Calculated properties

formula; space group; system; functional; result
Ni3PtGeSi; P3m1, trigonal; -; PBEsol; density of states N(E) averaged over approximately EF ± 0.4 eV 0.474 states/eV per atom
BiScPb2O6; P4/mmm, tetragonal; pressure: 1.5 GPa; PBE; "length of lattice vector a 4.185 Å; c 8.324 Å; mass density 8.706 g/cc; average nearest-neighbor distance ⟨dNN⟩ 2.219 Å; d_min(Bi–first shell) 2.073 Å; longest Bi bond length in the first coordination shell 2.092 Å"
InNi2Sb; P21, monoclinic; -; PBE; formation enthalpy 0.0 eV atom⁻¹
PtSnSe4; -; 2D sheet; optB88-vdW; ionization energy 5.7 eV